Simulation summary

MACE-MPA-0 (machine-learned potential) predicts that intermetallic Co$_2$Cu (space group C2/m) has a lowest zone-centre optic mode frequency (negative when imaginary) of 121.4 cm^-1.